DFT results

formula, symmetry, case, theory, remark, result
B2NP, "P-4m2, No. 115", -2% axial strain in the [001] direction, GFN1-xTB (tight binding), -, volume 8.8 Å³ per atom
ScBi2O4Br, P4/mmm, -, PET-MAD-S 1.6 (machine-learned potential), without LO-TO splitting, maximum zone-center phonon frequency (no LO-TO splitting) 564 cm-1
NbMoAg2Al4, "P-4m2, No. 115", -, DFT (PBEsol), -, volume 15.8 Å³ per atom
Pb4GeCSn2, "R3m, No. 160", -, PET-OMAD-S (machine-learned potential), -, highest Γ-point phonon frequency of the simulation cell 576.6 cm-1
SnPt2S2Se4, "Cm, No. 8", -, HSE06+D3(BJ), doubtful: it includes the strain energy of another functional's geometry, ΔE_f -0.48 eV atom⁻¹
Rb2SnBr6, "I4/m, No. 87", -, DFT (PBEsol), -, lowest ω_opt(Γ) (< 0 if imaginary) 20.88 cm-1; mean electronic dielectric constant ε_∞ 3.647; polarization-averaged long-wavelength refractive index 1.910
Sr2AsI, "R-3m, No. 166", +1.5% axial strain in the [1-100] direction, hybrid DFT (HSE06), -, lattice parameter a 4.666 Å; c lattice constant 23.49 Å; D_calc 4.278 g/cc; avg. NN distance r_NN 3.209 Å; shortest center-to-vertex distance in the I coordination polyhedron 3.572 Å; longest center-to-vertex distance in the I coordination polyhedron 3.597 Å
Cs3K2AuSb2, "R-3m, No. 166", +1.2% (0001) biaxial strain, DFT (r2SCAN), -, lowest ω_opt(Γ) (< 0 if imaginary) 32.92 cm-1; mean electronic dielectric constant ε_∞ 6.237; polarization-averaged long-wavelength refractive index 2.497
ordered Al0.5In0.5Se, "Cm, No. 8", -, DFT-LDA, doubtful: it includes the strain energy of another functional's geometry, ΔE_f -0.61 eV atom⁻¹
Zn3HgSe4, P-43m, -, PET-MAD-S 1.6+D3(BJ) (machine-learned potential), -, "direction-averaged lattice contribution to the thermal conductivity at room temperature 2.483 W/mK; mean phonon thermal conductivity κ_ph at room temperature, excluding phonon-isotope scattering 2.532 W/mK"
CsMgAgS2, "Cmme, No. 67", -, r²SCAN+D3(BJ), -, volume 26.8 Å³ per atom
CsGaS2, "C2, No. 5", keeping the CsGaSe2 lattice, DFT (r2SCAN), -, lowest ω_opt(Γ) (< 0 if imaginary) 21.18 cm-1; mean electronic dielectric constant ε_∞ 3.041; polarization-averaged long-wavelength refractive index 1.744
In3BP3As, "R3m, No. 160", -, r²SCAN+D3(BJ)-ATM, -, ΔE_f -0.04 eV atom⁻¹
AgCuBr6, R-3, -, DFT (r2SCAN), -, ΔE_f -0.26 eV atom⁻¹
SrPdF6, "Fm-3m, No. 225", -, hybrid DFT (HSE06), -, ΔE_f -2.42 eV atom⁻¹
Cs2SnCl3Br, I4mm, -, DFT (r2SCAN), -, hole effective mass (harmonic mean over directions) 0.231 mₑ